Calculated properties

ordered In$_{0.25}$Ga$_{0.75}$P$_{0.5}$Sb$_{0.5}$ (space group Pm) | DFT-r2SCAN | mean atomic volume 25.6 Å³ per atom
ordered Zn$_{0.75}$Cd$_{0.25}$ (space group R$\bar{3}$m) | DFT (LDA) (remark: doubtful) | D(E) averaged from about 0.2 eV below to about 0.2 eV above E$_{F}$ 0.338 states/eV per atom | mean carrier speed at the Fermi energy 10.52 10⁵ m/s